When an O atom (bonded to 1 In and 3 Zn at 1.90 to 2.25 Å) in amorphous In-Ga-Zn-O (In:Ga:Zn = 5:1:6) (defect-free, melt-quenched sample 2) is calculated with HSE06 on r²SCAN geometries (remark: such values missed their lab check; a learned potential made the glass), the ¹⁷O QCC (C_Q) is -1.45 MHz.
We ran LAK on r²SCAN geometries on an O atom (bonded to 2 In, 1 Ga and 1 Zn; to 1 In, 1 Ga and 2 Zn without the defect; 2.43 Å from the defect) at an O vacancy (charge +2; the missing O was bonded to 2 In and 1 Zn; nearest metals In at 2.0 Å, In at 2.1 Å, Zn at 2.3 Å, Ga at 3.1 Å and Zn at 3.2 Å) in low-density amorphous structure of InGaZnO4 at 5.24 grams per cubic centimetre (remark: such values missed their lab check; a learned potential made the glass; includes a lasting rearrangement of the glass) and found that its ¹⁷O QCC (C_Q) is -3.38 MHz.